Computed values

Calculations on the (010) surface of Al4PAs3 (Cm) (4.0 Å film) with DFT-PBE yield a surface energy per unit area of 0.6 J m⁻².

Calculations on the (110) surface plane of MoGeSi (I4mm, #107) (film thickness 9.1 Å) with DFT-PBE yield a work function Φ of 4.4 eV.

With DFT-HSE06, we obtain for Te at the S position in a sheet of Hf3Se5S (1 out of 4) a valence band maximum below the vacuum level of 6.1 eV.

Calculations on In4AlGaP3As3 (Cm, #8) with PET-OMat-S+D3(BJ) (machine-learned potential) yield a cell volume per atom of 25 Å^3/atom.

With DFT (LDA), we obtain for the (11-20) surface of MgAl2N2 (R-3m) (4.5 Å film) (remark: doubtful: it includes the strain energy of another functional's geometry) a surface energy per unit area of 2.3 J m⁻².

With WC, we obtain for a neutral Pb-site vacancy (site 2 of 3) in PbSiC2 (P3m1, #156) (supercell size: 36 atoms, reference: pure elements) (remark: doubtful: it includes the strain energy of another functional's geometry) a formation enthalpy of 3.3 eV.

Calculations on the (11-20) surface plane of VGe2Sb (R3m, #160) (film thickness 3.6 Å) with DFT-PBE yield an EA of 4.4 eV.

With DFT-r2SCAN, we obtain for a neutral Ta-site vacancy in ditantalum silicide (I4/mcm, #140) (in the tantalum-rich limit, using a cell of 24 atoms) a formation enthalpy of 3.2 eV.

With DFT (LDA), we obtain for a neutral O-site vacancy (site 6 of 6) in Ba2SrTi3O9 (P4mm, #99) (periodic cell with 30 atoms) a mean outward relaxation of the nearest neighbours around the defect of 0.173 angstrom and a maximum atomic displacement in the host lattice of 0.216 angstrom.

With DFT-PBEsol, we obtain for ordered Ga0.75Al0.25Sb (P3m1, #156) a lattice parameter a of 4.316 angstrom, a c of 14.21 angstrom, a calculated density of 5.238 g/cm3, an average nearest-neighbor distance of 2.647 angstrom and a minimum interatomic distance of 2.645 angstrom.

With PET-OMat-S (machine-learned potential), we obtain for a neutral Se-on-Pd antisite in PtPdTe2Se2 (Pm, #6) (supercell size: 24 atoms, reference: pure elements) a formation enthalpy of 1.3 eV.

With PET-MAD-S 1.6 (machine-learned potential), we obtain for I at the Te position (site 2 of 3) in Hg2Zn4Se3Te3 (P3m1, #156) (1 out of 9) an energy of substitution of 0.1 eV.